Compound  System  Method  Remark  Result
ZrO2, tetragonal, S.G. P42/nmc, 3.12% of cation sites occupied by Sn  fully relaxed, single Zr31SnO64 SQS  r²SCAN+rVV10  -  ECN of Sn 5.2; average bond distance of Sn to its bonded neighbors 2.053 angstrom; ECN of Zr 6.6; average bond distance of Zr to its bonded neighbors 2.154 angstrom; ECN of O 3.3; average bond distance of O to its bonded neighbors 2.152 angstrom
Sn-alloyed anatase TiO2 with 6 Sn on the Ti sublattice per 8 formula units  one SQS supercell relaxed to zero stress, C2/m symmetry  r²SCAN+rVV10  not checked against measurements  ECoN(Sn) 6; maximum displacement of tin atoms from their ideal sites 0.04 angstrom; maximum displacement of oxygen atoms from their ideal sites 0.14 angstrom
SrTiO3 (perovskite, 8 f.u. cell, 7 Sn in place of Ti)  one SQS supercell relaxed to zero stress, P-1 symmetry  r²SCAN+rVV10  not checked against measurements  ECoN(Sn) 6; maximum displacement of tin atoms from their ideal sites 0.00 angstrom; average length of the bonds to titanium 1.976 angstrom; smallest nearest-neighbor distance around Ti 1.974 angstrom; ECoN(Ti) 6; maximum displacement of titanium atoms from their ideal sites 0.00 angstrom
Sn-substituted Pca2₁ ZrO2, 25% of cation sites  fully relaxed, single Zr24Sn8O64 SQS  r²SCAN+rVV10  -  ECN of Sn 6.0; average bond distance of Sn to its bonded neighbors 2.088 angstrom; ECN of Zr 6.4; average bond distance of Zr to its bonded neighbors 2.136 angstrom; ECN of O 3.2; average bond distance of O to its bonded neighbors 2.124 angstrom
monoclinic (P21/c) Hf0.5Zr0.5O2 with Sn on 6.25% of the cation sites  clamped to the polar phase's (001) plane at -2% biaxial strain, in its own lowest orientation, one quasi-random Hf15Zr15Sn2O64 cell  r²SCAN+rVV10  -  ECN of Sn 6.4; average bond distance of Sn to its bonded neighbors 2.091 angstrom; ECN of Hf 6.7; average bond distance of Hf to its bonded neighbors 2.110 angstrom; ECN of Zr 6.6; average bond distance of Zr to its bonded neighbors 2.121 angstrom
Sn-doped rutile TiO2 (1 Sn replacing Ti in 8 formula units)  (101) film coherently strained to SnO2, space group P1  r²SCAN+rVV10  not checked against measurements; for one orientation of the dopants  ECoN(Sn) 6; maximum displacement of tin atoms from their ideal sites 0.01 angstrom; maximum displacement of oxygen atoms from their ideal sites 0.11 angstrom